Simulation summary

Compound  System  Method  Remark  Film thickness from the topmost atom of the uncoated substrate to the topmost atom of the monolayer, ignoring hydrogen [Å]
bare WC(0001), ending in W  ordered monolayer of the amine C4H11N (R-NH2 → RNH2*, R = butyl), 5.47 molecules/nm², 2 per cell  rev-vdW-DF2  this kind of calculation missed its lab check  7.3
bare Ru(0001)  ordered monolayer of the thiol C6H6S (R-SH → RS* + ½ H2, R = phenyl), 3.97 molecules per nm², 2 per cell  rev-vdW-DF2  this kind of calculation missed its lab check; a ring has leant over, and binds through its carbons  4.9
pristine (111) facet of Al  ordered monolayer of the amine C18H39N (R-NH2 → RNH2*, R = octadecyl), 4.84 molecules/nm², 1 per cell  rev-vdW-DF2  this kind of calculation missed its lab check  21.5
bare rutile GeO₂(110)  ordered monolayer of the phosphonic acid C10H6F17O3P (R-PO(OH)2 → RPO3H* + H*, R = 1H,1H,2H,2H-perfluorodecyl, H* on a surface anion), 2.8 molecules/nm², 1 per cell  rev-vdW-DF2  this kind of calculation missed its lab check; sensitive to the slab's thickness  12.1